DFT results

- CdZn₅Se₄Te₂ in Cm, no. 8, substitutional Hg on the Zn site (site 5 of 5), substitution level 1/15: PBEsol substitution energy 0.88 eV
- Ba3NiO4 in R-3c, F substituting for O (next to 6 Ba), 1 in 16: AM05 (remark: doubtful: it includes the strain energy of another functional's geometry) substitution energy -1.82 eV